First-principles data

compound; space group; theory; result
LiSbS₂; R3̄; r²SCAN; "mh (∥ ab) 1.1 m_e; hole effective mass along [001] 0.87 m_e"
TaNbRh2Sn2; Pm; r²SCAN; "hole eff. mass (2° from a) 0.83 m_e; hole effective mass along the b axis 0.84 m_e; hole eff. mass (2° from ab-plane normal) 0.99 m_e"
Na₃SiS₃; P2₁/c; r²SCAN; "hole effective mass at 16° from the normal to the bc plane 0.58 m_e; hole effective mass along the b axis 2.1 m_e; hole effective mass at 16° from the c axis 3.1 m_e"
CaRh₂O₆; P3̄1m; r²SCAN; "mh (∥ ab) 1.8 m_e; hole effective mass along [001] 4.0 m_e"
C₁₄H₁₀N₂NiO₄S₄; P1̄; r2SCAN+rVV10; "hole eff. mass (7° from a) 7.9 m_e; hole eff. mass (8° from ab-plane normal) 38 m_e"
Np₄PuS₁₀; I4/m; r²SCAN; "mh (∥ ab) 1.9 m_e; hole effective mass along [001] 0.74 m_e"
YBi₁₅O₂₄; Pm; r²SCAN; "hole effective mass along the b axis 3.2 m_e; hole effective mass at 9° from the c axis 3.8 m_e; hole effective mass at 9° from the normal to the bc plane 5.6 m_e"
potassium trifluoromethanolate; P2₁/c; r²SCAN; hole effective mass at 2° from the normal to the bc plane 28 m_e
MgCdTe2; Pmn21; r2SCAN+rVV10; "hole eff. mass (a direction) 0.41 m_e; hole effective mass along [001] 1.3 m_e; hole effective mass along the b axis 1.6 m_e"
BiIrCl₆; C2; r2SCAN+rVV10; "hole eff. mass (16° from ab-plane normal) 2.2 m_e; hole eff. mass (16° from a) 2.9 m_e; hole effective mass along the b axis 4.8 m_e"
Li₂AgPuBr₈; P1̄; r2SCAN+rVV10; "effective mass of holes in the [11̄0] direction 0.16 m_e; hole eff. mass (8° from ab-plane normal) 6.1 m_e; hole effective mass along a direction 8° from [110] 41 m_e"
diindium trioxide; R3m; r²SCAN; "mh (∥ ab) 2.7 m_e; hole effective mass along [001] 2.3 m_e"